Relaxed structures from a DFT study of N on O's site near the interface of amorphous HfO2 on amorphous InGaZn4O7

They can include metastable forms and reference structures, such as a clean host or a free molecule. Learned potentials proposed many of the starting structures, and made any amorphous part.

A periodic cell (Ga22Hf80In22NO313Zn88, charge +2, net moment 1 μB), relaxed in HSE06:
526
Lattice="11 11 0 -11 11 0 0 0 26.5684" pbc="T T T"
O -6.579 8.506 0.109
O 4.372 8.552 0.086
O -0.088 7.105 0.545
O 2.918 6.378 0.611
O -0.001 18.086 0.574
O 2.945 17.407 0.65
In 1.46 2.537 0.922
O 6.77 8.93 0.905
O -1.305 9.504 0.906
In 1.521 13.481 0.912
O -1.25 20.478 0.884
O -4.255 8.941 1.049
Zn 0.182 10.744 1.128
Zn 0.166 21.774 1.104
Zn -3.643 7.074 1.165
O -9.009 10.02 1.181
Zn -3.612 18.087 1.152
O -4.82 5.526 1.349
O -4.808 16.555 1.349
Zn -8.124 8.334 1.412
Zn 2.871 8.315 1.427
Zn 5.92 12.739 1.431
Zn -5.125 12.833 1.432
O 1.246 15.445 1.449
O 1.119 4.479 1.462
O 5.134 10.931 1.533
O -5.819 10.991 1.516
O 1.865 9.901 1.552
In -3.028 10.51 1.602
In 7.995 10.466 1.567
Zn 4.421 6.003 1.959
O -0.107 12.563 2.045
Zn 4.433 17.02 1.99
O -0.122 1.547 2.066
Zn -0.829 7.895 2.212
Zn 3.308 11.01 2.235
Zn -7.655 11.078 2.163
O -3.151 12.457 2.184
Zn -0.811 18.873 2.196
O 7.838 12.382 2.309
Zn 5.547 9.106 2.534
O 2.652 12.832 2.52
O -8.357 12.867 2.496
O 5.407 14.192 2.571
O -2.108 4.087 2.726
Zn -4.082 4.328 2.736
Zn -5.481 9.15 2.674
O -5.538 14.191 2.717
O -2.081 15.118 2.701
Zn -4.058 15.375 2.73
Ga -1.698 2.33 2.807
O -2.567 7.233 2.814
Ga -1.678 13.357 2.762
O -2.545 18.233 2.809
O -6.811 7.801 2.868
O 4.219 7.78 2.857
Zn 1.456 5.176 3.188
Zn 1.48 16.155 3.187
O 3.439 5.41 3.588
O 7.055 9.925 3.567
O -3.94 9.999 3.621
O 3.465 16.401 3.61
O 0.111 6.511 3.666
O 0.135 17.497 3.667
Zn 0.987 1.853 3.767
Zn 0.992 12.842 3.758
In -7.256 14.226 3.774
In 3.763 14.201 3.754
O -0.734 9.172 3.933
O -0.705 20.173 3.912
O -6.995 10.537 3.99
In -1.963 5.696 4.149
O 4.007 10.553 4.057
In -1.938 16.692 4.153
O 1.727 3.543 4.426
Zn 5.804 11.213 4.406
Zn -5.226 11.273 4.435
O 1.742 14.531 4.428
O -1.025 1.863 4.537
Zn -2.76 8.714 4.501
Zn 8.238 8.68 4.462
O -1.046 12.868 4.505
O -3.913 4.873 4.641
Ga 3.613 7.025 4.614
O 2.196 8.343 4.601
Ga 3.591 18.012 4.641
O 2.19 19.357 4.581
O -3.88 15.869 4.654
Ga 0.409 7.949 4.785
Zn -0.842 10.939 4.756
Zn 10.158 10.928 4.755
Ga 0.41 18.942 4.786
O 5.041 13.071 5.048
O -9.692 11.304 5.109
O 1.284 11.293 5.117
O -6.011 13.066 5.089
Ga -8.243 10.021 5.185
Ga 2.744 10.013 5.205
Zn -4.635 14.357 5.503
Zn 6.387 14.358 5.53
O -2.719 7.189 5.689
O -5.935 7.403 5.669
O 5.069 7.384 5.676
O -2.695 18.187 5.681
Zn 1.055 4.694 5.915
O -0.947 4.959 5.872
Zn 1.066 15.682 5.907
O -0.931 15.955 5.876
Zn -1.417 3.062 6.13
Zn -4.477 6.148 6.096
O -2.101 10.387 6.122
O 8.904 10.383 6.119
Zn -1.424 14.059 6.111
Zn -4.462 17.142 6.099
O 2.417 17.096 6.242
O 2.409 6.085 6.253
O -4.983 10.848 6.404
O 6.028 10.842 6.388
O 0.094 7.924 6.586
O 0.103 18.922 6.586
Ga 1.2 1.347 6.669
Ga 1.201 12.34 6.672
O -3.221 13.409 6.738
O 7.788 13.41 6.748
Zn -5.631 8.975 6.764
Zn 5.371 8.969 6.754
Zn -6.315 12.301 6.823
Zn 4.69 12.298 6.78
O 0.492 2.999 6.927
O -7.689 9.501 6.892
O 3.307 9.479 6.91
O 0.488 13.99 6.92
O -5.635 15.511 6.899
O 5.365 15.518 6.903
Ga -3.302 11.501 6.957
Ga 7.703 11.498 6.952
In -1.535 6.568 7.34
In -1.526 17.567 7.341
Zn -0.792 9.557 7.388
O -8.141 12.121 7.428
O 2.869 12.108 7.409
Zn -0.789 20.558 7.389
Zn 3.716 5.3 7.505
Zn 3.712 16.296 7.507
Zn 2.003 7.663 7.559
Zn 1.996 18.665 7.567
O 0.102 0.309 7.713
O 0.102 11.303 7.719
O -3.362 5.524 8.002
O -3.359 16.528 7.992
O -4.654 8.338 8.366
O 6.352 8.337 8.358
In -4.414 14.669 8.436
In 6.579 14.668 8.444
Ga -8.328 10.462 8.488
Ga 2.676 10.452 8.492
O -5.75 13.034 8.533
O 5.248 13.025 8.51
Zn 0.65 3.894 8.732
O -0.309 5.581 8.739
Zn 0.648 14.885 8.722
O -0.304 16.575 8.739
O 3.495 6.901 8.848
O -1.604 8.384 8.759
O 1.453 9.097 8.843
O -3.292 11.26 8.762
O 7.708 11.257 8.757
O -1.594 19.384 8.758
O 1.451 20.107 8.834
O 2.617 4.157 8.91
O 2.619 15.149 8.895
O 3.484 17.901 8.854
Zn -7.675 13.366 9.232
Zn 3.331 13.355 9.221
Ga 0.251 0.925 9.452
Zn -6.362 8.356 9.476
Zn 4.645 8.353 9.471
Ga 0.255 11.917 9.457
In -4.252 6.461 9.622
O 4.201 10.248 9.615
O -6.805 10.252 9.61
Zn -5.256 11.54 9.639
Zn 5.75 11.535 9.623
In -4.244 17.466 9.614
O -0.312 2.595 9.808
In -3.291 9.344 9.808
In 7.718 9.344 9.802
O -8.949 11.78 9.845
O 2.057 11.777 9.835
O -0.3 13.59 9.813
O -5.639 15.916 10.036
O 5.351 15.906 10.036
In -0.062 8.938 10.303
In -0.051 19.948 10.313
O -0.871 10.867 10.394
O 10.123 10.877 10.39
Zn -2.743 12.362 10.434
Zn 8.261 12.361 10.433
O -3.629 14.135 10.406
O 7.364 14.128 10.409
In 3.313 5.528 10.458
Ga -0.721 5.931 10.468
In 3.301 16.515 10.454
Ga -0.711 16.931 10.468
O -2.567 6.125 10.886
O -4.938 7.988 10.861
O 6.086 8.003 10.854
O -2.559 17.13 10.88
O 0.515 7.133 11.092
O -4.089 10.982 11.098
O 6.916 10.984 11.094
O -6.916 13.099 11.054
O 4.078 13.091 11.053
O 0.533 18.131 11.075
Zn -5.426 14.368 11.372
Zn 5.569 14.356 11.373
O -2.069 8.866 11.494
In -7.675 10.988 11.544
In 3.334 10.988 11.544
O -2.057 19.87 11.488
Zn -2.569 4.272 11.631
Zn -2.569 15.281 11.632
O -0.573 4.561 11.708
O -0.571 15.565 11.716
Zn -0.24 2.633 11.768
Zn -0.232 13.636 11.768
O -9.407 9.806 11.93
O 1.6 9.822 11.946
O 3.712 6.959 12.028
O 2.316 4.631 12.086
O 2.3 15.607 12.072
O 3.707 17.911 12.068
Zn 2.055 7.973 12.185
Zn -1.579 10.622 12.242
Zn 9.41 10.629 12.239
Zn 2.057 18.96 12.187
O -1.916 12.605 12.282
O 9.075 12.611 12.295
Zn -8.256 13.691 12.382
Zn 2.746 13.682 12.403
Ga 5.175 7.963 12.548
Zn -2.694 18.398 12.549
Zn -2.695 7.388 12.558
Ga -5.838 7.949 12.566
O -6.295 9.731 12.579
O 4.714 9.745 12.597
O 1.033 1.837 12.94
Zn -4.643 10.789 12.941
Zn 6.37 10.792 12.939
O 1.022 12.841 12.966
Zn 0.562 5.462 13.067
Zn 0.553 16.461 13.081
O -5.843 15.029 13.181
O 5.139 15.015 13.177
O -4.465 7.036 13.422
O 6.537 7.053 13.421
O -7.267 11.928 13.459
O 3.715 11.939 13.47
O -2.827 4.109 13.553
O -2.812 15.116 13.555
Zn 3.48 16.125 13.608
Zn 3.483 5.095 13.654
Zn -9.961 10.866 13.679
Zn 1.048 10.856 13.697
O 1.398 7.127 13.793
O -4.457 12.626 13.774
O 6.528 12.621 13.78
Ga -2.733 13.288 13.838
O 1.381 18.13 13.793
O -1.456 6.655 13.902
O -0.802 9.969 13.88
Ga 8.252 13.282 13.86
O -1.456 17.685 13.899
O -0.81 20.985 13.876
Zn -4.515 5.094 13.973
Zn -4.492 16.106 13.968
Zn -0.257 8.116 14.34
O -3.848 9.6 14.283
O 7.163 9.609 14.289
Zn -0.256 19.146 14.34
O 2.959 3.194 14.378
O 2.945 14.207 14.413
O -0.086 4.26 14.603
Zn -6.935 10.252 14.606
Zn 4.069 10.26 14.621
O -0.072 15.286 14.647
O -6.505 8.204 14.736
Hf -6.193 13.231 14.667
Hf 4.796 13.233 14.675
O 4.505 8.213 14.754
O -8.827 9.718 14.89
O 2.184 9.724 14.915
Hf 1.128 2.696 14.959
Hf 1.114 13.686 14.968
O -1.694 12.548 15.16
O 9.263 12.525 15.189
Hf -1.735 5.225 15.338
Hf 2.574 7.71 15.446
Hf -2.271 10.33 15.363
Hf 8.73 10.37 15.368
Hf -1.704 16.295 15.371
O 3.098 16.761 15.422
Hf 2.555 18.718 15.447
O 3.108 5.756 15.459
Hf -4.508 7.849 15.519
Hf 6.501 7.867 15.518
O -10.042 11.856 15.546
O -3.735 5.906 15.608
O 0.965 11.85 15.584
O -3.721 16.92 15.605
O -6.233 11.689 16.01
O 4.763 11.705 16.038
O 5.094 14.77 16.047
O -2.541 8.361 16.104
O -5.902 14.756 16.057
O -2.55 19.387 16.139
O -2.886 3.748 16.208
O 0.641 7.966 16.174
O -2.793 14.799 16.236
O 0.618 18.975 16.179
O -3.463 11.48 16.537
O -0.772 10.013 16.626
O 7.514 11.461 16.581
O -0.767 21.044 16.615
O 1.814 3.325 16.754
Hf -9.704 10.304 16.842
O 1.8 14.29 16.794
Hf 1.29 10.287 16.862
O -5.597 6.595 17.012
O 5.42 6.591 17.02
O -5.141 9.111 16.999
O 5.861 9.131 17.007
Hf 3.409 4.587 17.124
O -1.192 6.029 17.117
Hf 3.364 15.588 17.062
O -8.119 8.792 17.205
O 2.894 8.773 17.224
Hf -2.254 13.085 17.174
O -1.174 17.08 17.165
Hf 8.687 13.086 17.253
Hf -4.424 4.734 17.362
Hf -0.929 8.049 17.444
Hf -4.397 15.736 17.369
Hf -0.957 19.109 17.461
Hf -5.157 11.061 17.643
Hf 5.839 11.1 17.68
O -0.781 3.489 17.865
O -9.083 11.745 18.028
O -0.748 14.542 18.034
O 1.901 11.706 18.095
Hf -6.538 7.941 18.181
Hf 4.504 7.959 18.165
O 2.945 17.223 18.221
O -0.869 1.069 18.329
O 3.002 6.222 18.296
O -0.864 12.06 18.283
O -3.759 13.823 18.293
O 7.254 13.947 18.394
Hf 0.897 2.347 18.493
Hf 0.882 13.32 18.536
O -6.062 15.286 18.527
O 4.863 15.312 18.477
O 0.303 20.449 18.642
O 0.271 9.422 18.659
O -3.297 5.846 18.771
O -3.314 16.796 18.756
O -2.275 8.638 18.907
O -6.26 9.865 18.972
O 4.757 9.888 18.999
O -3.498 11.236 18.998
O -2.257 19.715 18.98
O 2.45 3.754 19.055
Hf -1.357 5.043 19.113
O 7.526 11.404 19.061
O -5.94 12.445 19.18
O 5.013 12.501 19.165
O 2.333 14.804 19.159
Hf -1.46 16.088 19.178
O 0.328 6.891 19.323
O 0.351 17.928 19.441
Hf -1.617 10.603 19.54
Hf 9.384 10.682 19.612
O -5.385 7.357 19.803
O 5.643 7.459 19.848
Hf 1.867 5.648 19.968
Hf -6.819 14.165 20.045
Hf 4.199 14.236 20.039
Hf 1.931 16.717 19.972
Hf -3.336 7.491 20.145
O 0.215 4.382 20.248
Hf -3.751 12.94 20.229
Hf 7.655 7.725 20.346
O -2.321 14.601 20.328
Hf 1.094 19.799 20.327
O -2.215 3.623 20.374
Hf 1.056 8.753 20.352
Hf 7.288 13.05 20.42
O 0.763 1.846 20.476
Hf 4.316 11.029 20.534
O 0.569 13.044 20.549
O 2.845 18.587 20.503
O 2.753 7.566 20.649
O -8.57 10.309 20.637
O 2.382 10.319 20.576
Hf -6.616 10.948 20.57
O -0.012 15.71 20.72
O -1.983 12.128 20.824
O -1.906 6.338 20.889
O 9.071 12.186 20.946
O -2.008 17.441 20.947
O -0.096 10.365 21.038
O -5.112 14.239 21.092
O 5.898 14.49 21.072
O -0.112 21.326 21.076
O 3.409 4.843 21.214
O 3.281 12.716 21.19
O 3.505 15.927 21.188
O -2.567 9.478 21.282
O -7.591 12.643 21.289
O 8.294 9.538 21.354
O -4.771 11.459 21.392
O 6.128 11.536 21.403
Hf -0.727 2.825 21.496
Hf -6.325 7.368 21.644
Hf 4.638 7.508 21.642
Hf -1.074 13.81 21.677
O -6.181 9.398 21.848
Hf 1.525 11.742 21.8
O 4.658 9.497 21.907
Hf -9.348 11.713 21.954
O -4.226 7.832 22.065
O -0.034 8.062 22.077
O 0.048 19.117 22.11
O 1.196 5.93 22.236
O 6.623 7.968 22.234
O -5.217 16.622 22.338
Hf -0.549 17.019 22.267
O 1.51 17.062 22.269
Hf -4.22 9.881 22.474
O -5.427 5.882 22.708
Hf -1.063 6.193 22.697
Hf 6.568 10.073 22.689
O -3.032 13.478 22.69
O 7.598 13.47 22.707
O 1.357 3.087 22.811
Hf -1.045 9.886 22.828
Hf 9.88 9.957 22.864
O -0.181 1.051 22.983
O -0.904 4.181 22.99
Hf 2.567 4.576 23.047
O 1.619 9.708 23.032
O -0.211 12.106 22.974
O 1.354 14.331 22.986
Hf -4.734 14.555 23.047
Hf 6.4 15.069 23.006
N -4.058 16.561 23.004
O -9.142 9.826 23.15
O -1.211 15.382 23.123
Hf 2.807 15.581 23.091
O 3.603 7.231 23.338
O -7.403 7.433 23.407
Hf 1.558 7.657 23.428
O -2.931 5.509 23.481
Hf 1.597 18.841 23.505
O -2.743 10.786 23.58
O 8.233 10.851 23.62
O 4.481 14.429 23.6
O -2.069 8.06 23.671
O -6.731 14.68 23.708
O 2.292 12.029 23.791
O -2.096 19.215 23.808
O -8.695 12.108 23.97
O -5.183 12.659 24.037
Hf -3.979 7.115 24.126
O 5.685 11.588 24.237
Hf 7.142 7.273 24.298
O -4.826 9.053 24.41
O -0.033 6.776 24.541
O 6.087 8.963 24.52
O 0.068 17.741 24.493
Hf 0.463 2.327 24.581
Hf -3.183 12.456 24.635
Hf 7.646 12.501 24.646
Hf 0.571 13.309 24.605
O 2.311 5.725 24.741
O -0.131 20.656 24.711
Zn -1.926 4.076 24.771
O -0.267 9.695 24.763
O 2.506 16.597 24.82
Hf 4.046 12.847 24.882
Hf 1.832 10.378 24.986
Hf -6.975 13.065 24.977
O 7.13 14.567 24.988
Zn -1.798 15.087 24.996
O -1.517 2.058 25.059
O -1.397 13.074 25.137
O -3.667 14.643 25.053
Hf -9.028 10.437 25.163
O -5.387 6.113 25.296
O 5.615 6.192 25.258
O 2.146 8.386 25.252
O 2.146 19.378 25.378
Hf 3.848 7.076 25.464
Hf 3.878 18.058 25.454
O 2.257 3.067 25.642
O -0.127 4.126 25.604
O -7.088 11.047 25.605
O 2.4 13.863 25.637
Hf -1.024 19.084 25.639
Hf -1.16 8.129 25.684
O 3.635 10.987 25.746
O 0.048 15.08 25.651
O -2.884 7.154 25.921
O -2.698 17.944 25.95
O 0.831 0.886 26.122
Hf 5.515 10.17 26.117
O 0.857 11.812 26.114
Hf -5.394 10.02 26.19
O -3.775 11.316 26.219
Hf 1.006 5.596 26.346
O 7.228 11.388 26.347
Zn 5.922 15.371 26.331
Zn -4.979 15.472 26.26
O 5.109 13.567 26.378
Hf 1.112 16.613 26.372
O -6.002 13.802 26.525
